AlBaO6SrTa (P6_3/mmc) by DFT-r2SCAN => elastic shear modulus 102 GPa, elastic modulus 254 GPa